compound; space group; functional; minimum atomic pair distance r_min [Å]
YScInN3; C2/m; DFT (r2SCAN); 2.249
scotlandite (lead sulphite); -; DFT (r2SCAN); 1.532
Mg2ZnO3; #12; DFT (PBE); 2.112
Ti3GaAl2; #10; DFT (PBE); 2.785
Sc2InN3; #11; DFT (PBEsol); 2.188
monoclinic caustic soda; -; DFT (r2SCAN); 0.965
NiCu5; #12; DFT (PBEsol); 2.493
thortveitite-type magnesium diarsenate; -; DFT (PBE); 1.693